DFT results

Calculations on a free-standing (101) film of 6 cation layers cut from polar orthorhombic (Pca21) ZrO2 (polar axis c, with 1 × (OH⁻ added on the positive face and H⁺ added on the negative face) per 37 Å² cell) with r2SCAN+rVV10 (remark: not checked against measurements; sensitive to the arrangement of H) yield an E_vac(P+ face) − E_vac(P− face) of -0.01 eV and a ΔIP vs. bare film (bulk VBM reference, mean of both surfaces) of -0.30 eV.
Calculations on a substrate-free Hf0.5Zr0.5O2 film with a thickness of 6 cation layers, cut parallel to the (001) plane of the polar Pca21 crystal (polar axis ∥ c, alternating Hf/Zr planes, 1 HF added per face per 26 Å², +/− faces from as-cut P) with LDA on r2SCAN+rVV10 geometries (remark: not checked against measurements; the film left that phase as it relaxed, and what it became depends on the search; sensitive to the arrangement of H) yield an E_vac(P+ face) − E_vac(P− face) of 0.00 eV.
With PBEsol on r2SCAN+rVV10 geometries, we obtain for a free-standing (111) film of 5 cation layers cut from polar orthorhombic (Pca21) HfO2 (polar axis c, at -1.5% biaxial strain, with 1 × (OH⁻ added on the positive face and H⁺ added on the negative face) per 44 Å² cell) (remark: not checked against measurements; sensitive to the arrangement of H) an E_vac(P+ face) − E_vac(P− face) of 0.30 eV.